{"compound": "orthorhombic lanthanum tantalum oxide (LaTaO4)", "space_group": "Cmc2_1", "method": "MACE-MPA-0 (machine-learned potential)", "enthalpy of formation [eV atom⁻¹]": -3.43}
{"compound": "orthorhombic Ti2HfCN2(010) slab", "space_group": "Imm2", "system": "6.5 Å thick", "method": "PET-OMat-S (machine-learned potential)", "surface energy per unit area [J/m2]": 1.32}
{"compound": "orthorhombic Ga3PAs2", "space_group": "Imm2", "method": "r2SCAN meta-GGA", "calculated minimum direct band gap [eV]": 1.359}
{"compound": "AuCu", "system": "(110) film, about 10 Å thick", "method": "GGA-PBEsol", "remark": "doubtful", "thickness excluding van der Waals radii [Å]": 8.016}
{"compound": "monoclinic tantalum tungsten molybdenum carbide (Ta2WMoC4)", "space_group": "C2", "system": "substitutional sulfur on the carbon site (next to 2 Mo, 3 Ta and 1 W), sublattice concentration 1/12", "method": "r2SCAN meta-GGA", "lattice parameter a [Å]": 5.782, "cell length b [Å]": 10.40, "cell parameter along the c axis [Å]": 2.991, "doped-site bond distance d_avg, averaged over the 6 nearest neighbours [Å]": 2.360, "lattice volume change on a per-atom basis [%]": 2.850}
{"compound": "trigonal Na3Cl2I(10-10) slab", "space_group": "P-3m1", "system": "11.0 Å thick", "method": "GGA-PBEsol", "remark": "doubtful: it includes the strain energy of another functional's geometry", "surface energy per unit area [J/m2]": 0.38}
{"compound": "cubic CoSe2(001) slab", "space_group": "Pa-3", "system": "11.7 Å thick", "method": "GGA-PBE", "remark": "doubtful", "surface energy per unit area [J/m2]": 0.40}
{"compound": "ordered Zn0.5Cd0.5O", "system": "(110)-oriented film, parent-cubic {100} orientation, thickness of about 9 Å, with replacement of the outermost cadmium by manganese", "method": "GGA-PBE", "mean nearest-neighbour distance [Å]": 2.152, "thickness excluding van der Waals radii [Å]": 6.897, "shortest interatomic distance between a substituted site and the remainder of the film [Å]": 2.085}
{"compound": "rhombohedral Sb2STe2", "space_group": "R3m", "system": "freestanding sheet, 1 monolayer", "method": "BLYP", "remark": "doubtful", "ionization potential (IP) [eV]": 4.58}
{"compound": "monoclinic Ti2SiO6", "space_group": "C2", "method": "GGA-PBEsol", "enthalpy of formation [eV atom⁻¹]": -2.98}
{"compound": "D019 MoRh3", "space_group": "P6_3/mmc", "method": "GGA-PBEsol", "near-Fermi-level density of states (DOS, window half-width ≈ 0.2 eV) [states/eV per atom]": 0.842}
{"compound": "tetragonal ordered FeSe0.5Te0.5", "space_group": "P4mm", "system": "freestanding sheet, 1 monolayer", "method": "rev-vdW-DF2", "largest on-site spin moment [Bohr magnetons]": 1.776}
{"compound": "tetragonal lanthanum cobalt silicide (LaCoSi)", "space_group": "P4/nmm", "system": "neutral hydrogen interstitial, supercell size: 24 atoms", "method": "GGA-PBE", "near-Fermi-level density of states (DOS, window half-width ≈ 0.4 eV) [states/eV per atom]": 0.678, "near-EF spin polarization [%]": 11.54, "largest on-site spin moment [Bohr magnetons]": 0.324}
{"compound": "rock-salt ScN", "space_group": "Fm-3m", "system": "O substituting for N, 1 in 16", "method": "GGA-PBEsol", "lattice parameter a [Å]": 4.467, "doped-site bond distance d_avg, averaged over the 6 nearest neighbours [Å]": 2.268, "lattice volume change on a per-atom basis [%]": -0.340}
{"compound": "HfSe2", "system": "sheet", "method": "optB88-vdW", "electron affinity χ [eV]": 5.16}
{"compound": "MoSeTe", "space_group": "P-3m1", "system": "sheet, 3 layers", "method": "rVV10", "remark": "doubtful", "electron affinity χ [eV]": 3.82}
{"compound": "diamond cubic Si", "space_group": "Fd-3m", "system": "C substituting for Si, 3.12% C", "method": "HSE06@PBE", "calculated largest eigenvalue gap in the neighborhood of the Fermi level [eV]": 1.128, "calculated energy gap between occupied and unoccupied states [eV]": 1.128, "experimental value": "undoped Si (cubic, Fd-3m): band gap = 1.12 eV (298 K)"}
{"compound": "orthorhombic calcium manganese oxide (CaMnO3)", "space_group": "Pnma", "system": "(100) slab, 7.9 Å thick", "method": "LAK", "remark": "not the ground state", "largest on-site spin moment [Bohr magnetons]": 2.864}
{"compound": "Nb2AsN", "space_group": "Pc", "method": "GGA-PBE", "cell volume per atom [Å^3/atom]": 15.5}
{"compound": "tetragonal MoFeAl intermetallic", "space_group": "I4mm", "method": "EAM (force field)", "bulk modulus B0 [GPa]": 104}
{"compound": "OsSe2", "system": "(001) film, about 9 Å thick, with S for the outermost Se", "method": "HSE06 hybrid DFT", "ionization potential (IP) [eV]": 5.38}
{"compound": "tetragonal cadmium chloride (CdCl2)", "space_group": "P-4m2", "system": "substitutional indium on the cadmium site, sublattice concentration 1/8", "method": "PBEsol+D3(BJ)", "net spin magnetization integrated over the cell [Bohr magnetons]": 0.925, "largest on-site spin moment [Bohr magnetons]": 0.297}
{"compound": "LiAlO2", "space_group": "P41212", "system": "(001) surface, 4.7 Å film", "method": "PBE+D3", "ionization potential (IP) [eV]": 6.16}
{"compound": "HfSn3O8", "space_group": "Pmmm", "system": "neutral O vacancy (site 4 of 4), 24-atom cell, from the pure elements", "method": "GGA-PBEsol", "remark": "doubtful: it includes the strain energy of another functional's geometry", "formation energy [eV]": 3.75}
{"compound": "zinc-blende GaN", "space_group": "F-43m", "system": "neutral Ga vacancy, 32-atom cell", "method": "DFT-LDA", "net spin magnetization integrated over the cell [Bohr magnetons]": 3, "largest on-site spin moment [Bohr magnetons]": 0.430}
{"compound": "Hf2Zr2S4TeSe3", "system": "freestanding sheet", "method": "AM05", "remark": "doubtful: it includes the strain energy of another functional's geometry", "enthalpy of formation [eV atom⁻¹]": -1.41}
{"compound": "cubic vanadium ruthenium silicide (VRuSi)", "space_group": "F-43m", "system": "(110) slab, 10.0 Å thick", "method": "GGA-PBE", "work function φ [eV]": 3.82}
{"compound": "tetragonal magnesium chromium oxide (MgCrO4)", "space_group": "I4_1/amd", "system": "(110) slab, 9.4 Å thick", "method": "AM05", "remark": "doubtful", "electron affinity χ [eV]": 5.46}
{"compound": "delafossite CuAlO2", "space_group": "R-3m", "system": "substitutional cadmium on the copper site, sublattice concentration 1/7", "method": "r2SCAN meta-GGA", "lattice parameter a [Å]": 2.850, "cell parameter along the c axis [Å]": 17.35, "doped-site bond distance d_avg, averaged over the 2 nearest neighbours [Å]": 2.146, "lattice volume change on a per-atom basis [%]": 2.741}
{"compound": "orthorhombic ordered Mg0.8Cd0.2O(010) slab", "space_group": "Immm", "system": "4.4 Å thick", "method": "PBE+D3", "electron affinity χ [eV]": 2.59}
{"compound": "trigonal indium gallium aluminum arsenide (InGaAlAs3)", "space_group": "P3m1", "method": "rSCAN", "hole effective mass mh* harmonically averaged over directions [mₑ]": 0.131}
{"compound": "rhombohedral ordered Hg0.5Zn0.5Se(11-20) slab", "space_group": "R3m", "system": "6.2 Å thick", "method": "HSE06 hybrid DFT", "calculated minimum direct band gap [eV]": 2.038}